First-principles data

Sr4Al5La (P4/mmm), on the lattice of Sr4Mg5La
functional: SOGGA
remark: doubtful
electronic DOS in a window of about ±0.2 eV centered on the Fermi energy: 0.672 states/eV per atom